First-principles data

1. BaCaGe2O6 (space group P-1), no spin: DFT (r2SCAN) computed electronic band gap 3.93 eV
2. cubic Ti2NbAl (space group Fm-3m, cubic): DFT (r2SCAN) shear modulus 58 GPa, Young's modulus 151 GPa
3. hexagonal BaB2C4 (space group P-6, hexagonal): DFT (r2SCAN) computed minimum direct band gap 0.25 eV
4. orthorhombic V2Pd4Cu (space group Immm, orthorhombic): DFT (r2SCAN) bulk modulus B_0 174 GPa